CuGaGeTe₄ in I4̄, no. 82 was studied in r2SCAN+rVV10, where its 16 component of the elastic stiffness tensor in Voigt notation equals 0.2 GPa.
Within r2SCAN+U, MnInCr₂O₆ in P1, no. 1 is found to have an E_above_hull of 69 meV per atom and a calculated density of 5.83 g/cm³.
Within r2SCAN+rVV10, SnN2S2 in C2/m is found to have a theoretical VBM–CBM gap of 1.96 eV.
Within r2SCAN+rVV10, TlCeP2Se6 in P21/c is found to have a number of electrons in occupied 3p states per P atom of 3.0, a number of electrons in occupied 4p states per Se atom of 4.4 and a normalized first moment of the occupied Se 4p projected density of states about the VBM of -2.72 eV.
Within r2SCAN+U, FrZnCrF₆ in Imma, no. 74 is found to have an E_above_hull of 0.0 meV per atom, a calculated density of 5.37 g/cm³ and a heat of formation with spin-orbit effects included of -2.964 eV/atom.
Within r2SCAN, Sc₄Ir₅Al in P4/mmm, no. 123 is found to have an imaginary part of the interband dielectric function at 3 eV of 7.4 and an imaginary part of the interband dielectric function at 5 eV of 17.
Within r2SCAN+rVV10, Ag₃Cr(NH₃)₆(CN)₆·2H₂O in P1̄, no. 2 is found to have a m_e* of 4.60 m_0.
Rb3Nd2HoTe6 in C2/m was studied in r2SCAN+rVV10, where its number of electrons in occupied 5p states per Te atom equals 4.8 and its normalized first moment of the occupied Te 5p projected density of states about the VBM equals -1.57 eV.